Formula & Space group & Method & Result & lab value \\
\hline
Cd₃Cs₂Te₄ & Ibam, No. 72 & r2SCAN+rVV10 & density 5.42 g/cm³; energy above competing phases -35 meV/atom; cohesive energy 2.60 eV/atom & Cd3Cs2Te4 (phase not stated): density 5.54 g/cm³ \\
TlLiTe & P4/nmm, No. 129 & r2SCAN+rVV10 & density 6.64 g/cm³; energy above competing phases 27 meV/atom; cohesive energy 2.88 eV/atom & - \\
PdMgCe & P6̄2m, No. 189 & r2SCAN & density 6.44 g/cm³; cohesive energy 3.86 eV/atom & - \\
ZnCd₂Te₃ & Cc, No. 9 & r2SCAN+rVV10 & density 5.77 g/cm³; energy above competing phases 4 meV/atom; cohesive energy 2.49 eV/atom & - \\